Calculated properties

Compound	Symmetry	System	Functional	Remark	Result
monoclinic HfO2	No. 14	pair made of W on the Hf site and Al on the Hf site, charge 0, spin 1/2, about C1 symmetry, nucleus: O with 1 W at 1.93 Å and 2 Hf at 2.16 Å, 1.93 Å from the atom with the most spin	DFT-HSE06	-	Fermi contact hyperfine coupling a_iso of ¹⁷O 3.24 MHz; ¹⁷O dipolar hyperfine coupling T (A∥ = a_iso + 2T) -5.79 MHz; spin-up minus spin-down electron count in the atom's Voronoi cell 0.033 electrons; atomic p spin population ρ_p (PAW sphere) 0.005 electrons
alpha-Al2O3	R-3c	La on Al's site next to interstitial Cu, charge 0, spin 1/2, about C1 symmetry, nucleus: O with 4 Al at 1.87 to 2.09 Å, 3.32 Å from the atom with the most spin	DFT-HSE06	this charge is never the stable one	Fermi contact hyperfine coupling a_iso of ¹⁷O -34.5 MHz; ¹⁷O dipolar hyperfine coupling T (A∥ = a_iso + 2T) -3.00 MHz; ¹⁷O quadrupole coupling constant 1.66 MHz; asymmetry parameter η 0.72; spin-up minus spin-down electron count in the atom's Voronoi cell 0.028 electrons; site-projected net spin of s character (PAW sphere) 0.004 electrons